Calculated properties

C4 Ge1 Si3 (space group P3m1), at 20 GPa by PBE => harmonic mean of the directional hole effective masses 0.657 m0
cubic barium metatitanate (space group Pm-3m), +1.8% shear strain between [110] and [001] by PW91 => harmonic mean of the directional hole effective masses 1.143 m0, energy relative to the unstrained structure 1.679 meV atom⁻¹, σ_shear 2.285 GPa